First-principles data

DFT-r2SCAN run on Pt4Y2P3 (space group I-4m2, #119) finished: (ρλ)_max (worst transport axis) = 192 ×10⁻¹⁶ Ω m²
DFT-r2SCAN run on Ti8C5O3 (space group R-3m, #166) finished: (ρλ)_max (worst transport axis) = 19.3 ×10⁻¹⁶ Ω m²
DFT-r2SCAN run on SnRhLa3 (space group Pnma, #62) finished: (ρλ)_max (worst transport axis) = 96.4 ×10⁻¹⁶ Ω m²
DFT-r2SCAN run on GdMgAu (space group P-62m) finished: (ρλ)_max (worst transport axis) = 35.0 ×10⁻¹⁶ Ω m²